Relaxed structures from a DFT study of the reaction O-GaEt2* + NH2 → O-GaEt(CH2CH2)* + NH3 (hydrogen abstraction by a radical; following O-H* + GaEt3 → O-GaEt2* + C2H6; the grafted Ga is bonded to one O and one OH of the surface) on α-cristobalite SiO2(101) with 4.9 single silanols per nm²

They can include metastable forms, forms that only their symmetry keeps from distorting, and reference structures, such as a clean host or a free molecule. Many lattices were held, and may come from another functional. Learned potentials proposed many of the starting structures, and made any amorphous part.

A slab (4 C, 1 Ga, 27 H, 1 N, 64 O and 32 Si atoms, net moment 1 μB), relaxed in r2SCAN+rVV10 with the first 40 atoms held:
129
Lattice="12.8567 0 0 -2.0524 12.6918 0 0 0 25" pbc="T T F"
H 7.08 2.814 6
H 3.353 5.987 6
H -0.375 9.16 6
H 8.755 12.333 6
H 1.73 0.184 6.474
H 10.859 3.357 6.474
H 7.132 6.53 6.474
H 3.405 9.703 6.474
O 5.86 1.102 7.332
O 2.133 4.275 7.332
O 11.262 7.448 7.332
O 7.535 10.621 7.332
Si 6.589 2.542 7.355
Si 2.862 5.715 7.355
Si -0.866 8.888 7.355
Si 8.264 12.061 7.355
Si 2.254 0.294 7.843
O 9.266 0.518 7.774
Si 11.383 3.467 7.843
O 5.539 3.691 7.774
Si 7.656 6.64 7.843
O 1.812 6.864 7.774
Si 3.929 9.813 7.843
O 10.942 10.037 7.774
O 0 2.816 7.898
O 9.129 5.989 7.898
O 5.402 9.162 7.898
O 1.675 12.335 7.898
Si 5.232 0.017 8.345
O 2.383 1.84 8.29
Si 1.505 3.19 8.345
O 11.512 5.013 8.29
Si 10.634 6.363 8.345
O 7.785 8.186 8.29
Si 6.907 9.536 8.345
O 4.058 11.358 8.29
O 7.806 2.577 8.414
O 4.078 5.75 8.414
O 0.351 8.923 8.414
O 9.48 12.096 8.414
Si 9.103 1.717 8.857
O 10.407 2.672 8.868
Si 5.379 4.892 8.857
O 6.681 5.848 8.867
Si 1.654 8.071 8.857
O 2.958 9.021 8.862
Si 10.78 11.237 8.853
O -0.777 12.195 8.864
O 5.276 0.669 9.816
O 1.484 3.821 9.834
O 10.642 6.995 9.828
O 6.95 10.192 9.814
O 10.58 10.64 10.34
O 8.887 1.137 10.353
O 5.188 4.338 10.367
O 1.487 7.544 10.376
Si 4.549 0.419 11.228
O 5.485 8.501 11.189
Si 6.257 9.927 11.234
O 1.679 11.721 11.163
O -0.001 2.235 11.324
Si 0.817 3.634 11.293
O 9.187 5.336 11.265
Si 9.967 6.76 11.269
O 3.565 1.662 11.531
O 5.207 11.115 11.545
O -0.141 4.888 11.63
O 8.939 7.972 11.584
Si 9.35 1.33 11.895
Si 5.638 4.543 11.912
Si 1.924 7.813 11.916
Si 11.051 10.881 11.873
O 10.816 0.715 12.138
O -0.338 10.28 12.143
O 7.11 3.951 12.184
O 3.392 7.2 12.221
O -1.7 12.458 12.196
O 9.452 2.891 12.285
O 5.729 6.108 12.307
O 2.044 9.375 12.299
O 5.705 0.41 12.373
Si 12.356 1.122 12.403
O 2.011 3.631 12.391
Si 8.669 4.297 12.407
O 11.112 6.81 12.406
Si 4.959 7.521 12.375
O 7.394 9.965 12.383
Si 1.192 10.76 12.399
Si 3.318 2.736 12.714
Si 8.724 9.102 12.728
Si 4.966 12.23 12.688
O 8.292 0.517 12.834
Si -0.391 6.005 12.79
O 9.989 10.1 12.822
O 4.582 3.746 12.85
O 0.867 7.027 12.853
O 5.269 8.276 13.798
O 1.454 11.571 13.754
O 12.526 1.685 13.912
O 8.926 4.971 13.869
H 3.197 0.993 14.107
O 2.994 1.946 14.102
H 6.193 8.224 14.097
O 8.352 8.382 14.145
H 4.933 10.458 14.073
O 4.619 11.381 14.079
H 0.573 1.831 14.221
H 9.827 4.895 14.217
O -0.689 5.345 14.231
H 8.77 7.532 14.334
H 5.666 1.635 14.731
H 0.11 5.033 14.722
H 2.513 5.463 14.867
H 3.086 8.802 14.86
H 0.557 9.073 14.942
N 1.84 4.753 15.18
Ga 2.665 11.29 15.18
H 2.405 3.938 15.444
H 6.922 0.882 15.713
C 5.904 1.282 15.739
C 2.604 9.382 15.652
C 1.154 8.921 15.845
H 1.092 7.855 16.092
C 4.901 0.241 16.241
H 3.904 0.688 16.328
H 5.92 2.165 16.387
H 3.188 9.209 16.562
H 0.656 9.466 16.653
H 3.12 12.616 17.255

A slab (4 C, 1 Ga, 27 H, 1 N, 64 O and 32 Si atoms, net moment 1 μB), relaxed in r2SCAN+rVV10 with the first 40 atoms held:
129
Lattice="12.8567 0 0 -2.0524 12.6918 0 0 0 25" pbc="T T F"
H 7.08 2.814 6
H 3.353 5.987 6
H -0.375 9.16 6
H 8.755 12.333 6
H 1.73 0.184 6.474
H 10.859 3.357 6.474
H 7.132 6.53 6.474
H 3.405 9.703 6.474
O 5.86 1.102 7.332
O 2.133 4.275 7.332
O 11.262 7.448 7.332
O 7.535 10.621 7.332
Si 6.589 2.542 7.355
Si 2.862 5.715 7.355
Si -0.866 8.888 7.355
Si 8.264 12.061 7.355
Si 2.254 0.294 7.843
O 9.266 0.518 7.774
Si 11.383 3.467 7.843
O 5.539 3.691 7.774
Si 7.656 6.64 7.843
O 1.812 6.864 7.774
Si 3.929 9.813 7.843
O 10.942 10.037 7.774
O 0 2.816 7.898
O 9.129 5.989 7.898
O 5.402 9.162 7.898
O 1.675 12.335 7.898
Si 5.232 0.017 8.345
O 2.383 1.84 8.29
Si 1.505 3.19 8.345
O 11.512 5.013 8.29
Si 10.634 6.363 8.345
O 7.785 8.186 8.29
Si 6.907 9.536 8.345
O 4.058 11.358 8.29
O 7.806 2.577 8.414
O 4.078 5.75 8.414
O 0.351 8.923 8.414
O 9.48 12.096 8.414
Si 9.104 1.717 8.856
O 10.408 2.672 8.87
Si 5.378 4.892 8.857
O 6.681 5.848 8.868
Si 1.655 8.071 8.851
O 2.957 9.024 8.863
Si 10.779 11.237 8.854
O -0.777 12.195 8.866
O 5.269 0.665 9.82
O 1.49 3.81 9.839
O 10.643 6.987 9.833
O 6.951 10.188 9.815
O 10.579 10.642 10.342
O 8.89 1.139 10.354
O 5.184 4.334 10.365
O 1.497 7.525 10.363
Si 4.545 0.426 11.237
O 5.465 8.509 11.189
Si 6.251 9.928 11.232
O 1.661 11.736 11.176
O 0.01 2.227 11.339
Si 0.822 3.629 11.3
O 9.171 5.331 11.263
Si 9.962 6.748 11.272
O 3.571 1.674 11.548
O 5.209 11.125 11.535
O -0.141 4.883 11.622
O 8.939 7.965 11.583
Si 9.354 1.331 11.896
Si 5.634 4.545 11.908
Si 1.925 7.807 11.9
Si 11.047 10.874 11.878
O 10.818 0.714 12.142
O -0.342 10.267 12.144
O 7.101 3.94 12.184
O 3.388 7.189 12.234
O -1.702 12.448 12.212
O 9.453 2.892 12.288
O 5.737 6.113 12.29
O 2.053 9.373 12.265
O 5.699 0.404 12.384
Si 12.359 1.117 12.417
O 2.007 3.631 12.411
Si 8.658 4.291 12.406
O 11.097 6.779 12.419
Si 4.957 7.518 12.374
O 7.386 9.956 12.385
Si 1.188 10.746 12.392
Si 3.321 2.745 12.735
Si 8.717 9.093 12.726
Si 4.969 12.232 12.686
O 8.291 0.523 12.833
Si -0.389 5.994 12.792
O 0.849 7.048 12.829
O 9.984 10.09 12.824
O 4.573 3.772 12.858
O 5.281 8.264 13.798
O 1.461 11.522 13.766
O 12.516 1.675 13.928
O 8.905 4.965 13.87
H 3.211 1.003 14.124
O 3.025 1.957 14.127
H 6.21 8.212 14.083
O 8.34 8.367 14.141
H 4.981 10.463 14.071
O 4.638 11.375 14.074
H 0.55 1.894 14.226
H 9.798 4.874 14.232
O -0.602 5.338 14.242
H 8.747 7.51 14.319
H 2.449 5.483 14.456
H 3.083 8.754 14.718
H 0.261 5.261 14.761
H 5.732 1.512 14.894
H 0.592 8.705 15.092
Ga 2.66 11.216 15.171
N 1.876 5.49 15.295
C 2.679 9.262 15.596
H 1.896 6.444 15.654
H 6.923 0.683 15.897
C 5.922 1.122 15.899
C 1.295 8.897 15.896
H 2.331 4.889 15.974
C 4.863 0.103 16.327
H 3.874 0.572 16.368
H 3.361 9.121 16.44
H 5.943 1.982 16.575
H 0.884 9.035 16.89
H 3.018 12.435 17.341

A slab (4 C, 1 Ga, 24 H, 64 O and 32 Si atoms, net moment 1 μB), relaxed in r2SCAN+rVV10 with the first 40 atoms held:
125
Lattice="12.8567 0 0 -2.0524 12.6918 0 0 0 25" pbc="T T F"
H 7.08 2.814 6
H 3.353 5.987 6
H -0.375 9.16 6
H 8.755 12.333 6
H 1.73 0.184 6.474
H 10.859 3.357 6.474
H 7.132 6.53 6.474
H 3.405 9.703 6.474
O 5.86 1.102 7.332
O 2.133 4.275 7.332
O 11.262 7.448 7.332
O 7.535 10.621 7.332
Si 6.589 2.542 7.355
Si 2.862 5.715 7.355
Si -0.866 8.888 7.355
Si 8.264 12.061 7.355
Si 2.254 0.295 7.843
O 9.267 0.518 7.774
Si 11.383 3.467 7.843
O 5.539 3.691 7.774
Si 7.656 6.64 7.843
O 1.812 6.864 7.774
Si 3.929 9.813 7.843
O 10.941 10.037 7.774
O 0 2.816 7.898
O 9.129 5.989 7.898
O 5.402 9.162 7.898
O 1.675 12.335 7.898
Si 5.232 0.017 8.345
O 2.383 1.84 8.29
Si 1.505 3.19 8.345
O 11.512 5.013 8.29
Si 10.634 6.363 8.345
O 7.785 8.186 8.29
Si 6.907 9.536 8.345
O 4.058 11.358 8.29
O 7.806 2.577 8.414
O 4.078 5.75 8.414
O 0.351 8.923 8.414
O 9.481 12.096 8.414
Si 9.104 1.717 8.857
O 10.407 2.673 8.867
Si 5.377 4.892 8.858
O 6.682 5.846 8.866
Si 1.652 8.07 8.859
O 2.959 9.018 8.864
Si 10.78 11.238 8.854
O -0.776 12.195 8.864
O 5.268 0.665 9.816
O 1.514 3.828 9.826
O 10.644 6.99 9.831
O 6.948 10.185 9.816
O 8.899 1.146 10.36
O 5.174 4.337 10.365
O 1.458 7.547 10.377
O 10.578 10.664 10.351
Si 4.545 0.404 11.229
O 0.003 2.199 11.239
O 5.475 8.492 11.185
Si 6.247 9.918 11.234
O 1.693 11.692 11.169
Si 0.823 3.599 11.262
O 9.174 5.331 11.257
Si 9.96 6.751 11.268
O 3.547 1.637 11.528
O 5.206 11.114 11.54
O -0.164 4.835 11.587
O 8.941 7.965 11.588
Si 9.341 1.34 11.908
Si 5.606 4.533 11.916
Si 1.894 7.786 11.924
Si 11.04 10.886 11.89
O 10.819 0.757 12.174
O 7.084 3.949 12.181
O 3.37 7.183 12.187
O -0.348 10.292 12.156
O 9.427 2.902 12.307
O 5.702 6.098 12.316
O 2.006 9.341 12.34
O -1.717 12.459 12.251
O 5.706 0.404 12.366
Si 12.368 1.147 12.382
O 1.978 3.592 12.396
Si 8.637 4.306 12.405
O 11.111 6.785 12.406
Si 4.931 7.512 12.367
O 7.385 9.954 12.382
Si 1.188 10.749 12.414
Si 3.294 2.705 12.721
Si -0.405 5.943 12.748
Si 8.713 9.093 12.733
Si 4.962 12.223 12.694
O 8.293 0.506 12.836
O 4.554 3.719 12.842
O 0.843 6.967 12.846
O 9.977 10.095 12.827
O -0.235 1.832 13.841
O 5.221 8.287 13.784
O 1.46 11.574 13.76
O 8.884 5.006 13.858
H 4.888 10.405 14.024
H 3.192 0.942 14.08
O 2.951 1.887 14.085
H 6.133 8.221 14.113
O 8.345 8.368 14.148
O 4.614 11.341 14.064
H 0.679 1.78 14.162
H 9.793 4.964 14.188
O -0.737 5.201 14.16
H -0.364 4.322 14.301
H 8.717 7.493 14.312
H 5.619 2.034 14.805
H 3.168 8.841 15.015
H 0.633 9.052 14.951
Ga 2.693 11.332 15.175
C 5.976 1.265 15.478
H 7.047 1.121 15.557
C 2.63 9.451 15.747
C 1.187 8.959 15.889
C 5.047 0.356 16.156
H 1.151 7.904 16.178
H 4.064 0.811 16.317
H 0.633 9.523 16.647
H 3.169 9.344 16.694
H 5.429 0.023 17.128

A slab (4 C, 1 Ga, 24 H, 64 O and 32 Si atoms, net moment 1 μB), relaxed in r2SCAN+rVV10 with the first 40 atoms held:
125
Lattice="12.8567 0 0 -2.0524 12.6918 0 0 0 25" pbc="T T F"
H 7.08 2.814 6
H 3.353 5.987 6
H -0.375 9.16 6
H 8.755 12.333 6
H 1.73 0.184 6.474
H 10.859 3.357 6.474
H 7.132 6.53 6.474
H 3.405 9.703 6.474
O 5.86 1.102 7.332
O 2.133 4.275 7.332
O 11.262 7.448 7.332
O 7.535 10.621 7.332
Si 6.589 2.542 7.355
Si 2.862 5.715 7.355
Si -0.866 8.888 7.355
Si 8.264 12.061 7.355
Si 2.254 0.294 7.843
O 9.266 0.518 7.774
Si 11.383 3.467 7.843
O 5.539 3.691 7.774
Si 7.656 6.64 7.843
O 1.812 6.864 7.774
Si 3.929 9.813 7.843
O 10.942 10.037 7.774
O 0 2.816 7.898
O 9.129 5.989 7.898
O 5.402 9.162 7.898
O 1.675 12.335 7.898
Si 5.232 0.017 8.345
O 2.383 1.84 8.29
Si 1.505 3.19 8.345
O 11.512 5.013 8.29
Si 10.634 6.363 8.345
O 7.785 8.186 8.29
Si 6.907 9.536 8.345
O 4.058 11.358 8.29
O 7.806 2.577 8.414
O 4.078 5.75 8.414
O 0.351 8.923 8.414
O 9.48 12.096 8.414
Si 9.105 1.718 8.856
O 10.407 2.674 8.867
Si 5.377 4.892 8.858
O 6.681 5.847 8.867
Si 1.652 8.07 8.858
O 2.959 9.019 8.864
Si 10.78 11.238 8.854
O -0.776 12.195 8.865
O 5.27 0.664 9.818
O 1.51 3.829 9.827
O 10.642 6.995 9.829
O 6.944 10.185 9.817
O 10.574 10.659 10.348
O 8.906 1.145 10.358
O 5.175 4.337 10.365
O 1.464 7.541 10.375
Si 4.544 0.412 11.232
O 5.47 8.5 11.198
Si 6.245 9.924 11.236
O 1.69 11.702 11.173
O 0 2.21 11.252
Si 0.822 3.609 11.266
O 9.164 5.347 11.256
Si 9.955 6.764 11.266
O 3.549 1.647 11.528
O 5.205 11.124 11.54
O -0.16 4.849 11.593
O 8.938 7.981 11.584
Si 9.349 1.352 11.904
Si 5.61 4.537 11.915
Si 1.899 7.788 11.921
Si 11.04 10.888 11.884
O -0.349 10.287 12.146
O 10.821 0.761 12.182
O 7.087 3.95 12.183
O 3.372 7.184 12.198
O -1.713 12.462 12.233
O 9.438 2.916 12.291
O 5.706 6.102 12.312
O 2.01 9.345 12.325
O 5.703 0.415 12.373
Si 12.372 1.147 12.388
O 1.981 3.603 12.397
Si 8.639 4.314 12.402
O 11.105 6.798 12.403
Si 4.933 7.514 12.378
O 7.383 9.966 12.385
Si 1.185 10.747 12.407
Si 3.296 2.715 12.722
Si -0.409 5.961 12.749
Si 8.711 9.104 12.733
Si 4.968 12.238 12.687
O 8.29 0.532 12.829
O 4.558 3.726 12.844
O 0.84 6.983 12.847
O 9.976 10.105 12.828
O 5.226 8.276 13.799
O 1.452 11.56 13.76
O -0.227 1.807 13.855
O 8.889 5.005 13.858
H 3.188 0.952 14.084
O 2.954 1.897 14.087
H 6.142 8.212 14.118
O 8.341 8.378 14.146
H 4.937 10.472 14.08
O 4.635 11.398 14.081
H 0.69 1.767 14.166
H 9.799 4.963 14.187
O -0.756 5.233 14.165
H 8.73 7.512 14.319
H -0.312 4.404 14.371
H 5.666 1.63 14.757
H 2.967 8.796 14.863
Ga 2.647 11.307 15.194
H 0.493 8.89 15.293
H 6.901 0.856 15.75
C 2.617 9.383 15.714
C 5.892 1.275 15.766
C 1.218 9.13 16.063
C 4.864 0.255 16.262
H 3.872 0.716 16.325
H 5.916 2.158 16.413
H 3.306 9.251 16.553
H 0.843 9.332 17.059
H 3.061 12.629 17.281
